{"compound": "InAl3P4", "space_group": "P-43m", "system": "Be on In's site, an ordered alloy", "method": "DFT-r2SCAN", "distance from the Be atom to its nearest neighbour, P (charge -1) [Å]": 2.23, "displacement of the Be atom from the lattice site (charge -1) [Å]": 0.01}